DFT results

r2SCAN+rVV10 gives w-GaN:Fe with Fe at 16.7% of cation sites (stress-free, one quasi-random Ga40Fe8N48 cell, single domain) (remark: an electronic state is unsure) an e33^clamped-ion of -1.00 C m⁻², an e33^int of 1.78 C m⁻² and a clamped-ion elastic modulus C33 of 443 GPa.
r2SCAN+rVV10 predicts that polar orthorhombic (Pca21) Hf0.5Zr0.5O2 with Tb on 6.25% of the cation sites and compensating vacancies on 1.56% of the O sites (stress-free, one quasi-random Hf15Zr15Tb2O63 cell, single domain, axis 1 the long one and 3 along the polarization as counted from fluorite) has an e33^clamped-ion of 0.60 C m⁻², an e33^int of -2.09 C m⁻² and a clamped-ion elastic modulus C33 of 428 GPa.
r2SCAN+rVV10 predicts that polar orthorhombic (Pca21) Hf0.5Zr0.5O2 with Ag on 6.25% of the cation sites and compensating vacancies on 4.69% of the O sites (stress-free, one quasi-random Hf15Zr15Ag2O61 cell, single domain, axis 1 the long one and 3 along the polarization as counted from fluorite) (remark: functionals disagree widely) has an e33^clamped-ion of 0.50 C m⁻² and an e33^int of -1.03 C m⁻².